Compound & Symmetry & Method & Formation energy from the elements [eV atom⁻¹] \\
\hline
NaSc2AuO4 & C2/m & WC & -2.6 \\
MgHfBi2 & R-3m & PET-OMAD-S (machine-learned potential) & -0.1 \\